{"formula": "near-interface Si vacancy in SiO₂/Si₀.₇₅Ge₀.₂₅(001) with the Si₀.₇₅Ge₀.₂₅ strained to match Si", "case": "4.8 Å deep in Si₀.₇₅Ge₀.₂₅ from interface 2, site coordinated by 1 Ge and 3 Si", "xc": "HSE06", "remark": "one site in one model; a nearby site is lower; a lower state of another sort isn't counted; includes a wider rearrangement of the stack; this method missed its lab check", "Et − Ev (-1/-2), Si₀.₇₅Ge₀.₂₅ [eV]": 0.90, "E_CBM(Si₀.₇₅Ge₀.₂₅) − ε(-1/-2) [eV]": 0.01, "(-1/-2) charge transition level above the VBM of amorphous SiO₂ [eV]": 5.31, "Ec − E(-1/-2), amorphous SiO₂ [eV]": 2.17}